formula, system, functional, remark, largest surface-ward force on the departing fragment [eV/Å], rise of the departing fragment at the greatest force [Å]
"reconstructed clean m-HfO₂(001) surface, subsequently with O exchanged for 2 Cl (0.9 per nm²)", "recoil ejection of HfCl from the surface, HfCl launched outward along the surface normal with 20.65 eV, all its atoms at one velocity, 4 Hf-O surface bonds, Hf 1.77 Å below the highest atom, 1.06 nm² cell at 0 K, single run, the outgoing fragment being the kicked atoms with any ligands still hanging on, minus any that broke away", r²SCAN molecular dynamics, "may be off, as the trajectory didn't conserve energy well", 6.10, 1.48